DFT results

Calculations on Sn segregated at the Σ9 (114)[1-10] symmetric tilt grain boundary in fcc Ir (solute coverage of one atom per 1.25 nm²) with GGA-PBEsol (remark: the same calculation in r2SCAN missed its lab check) yield a solute segregation energy to the lowest-energy site from a substitutional site in bulk Ir (negative if bound) of -1.28 eV.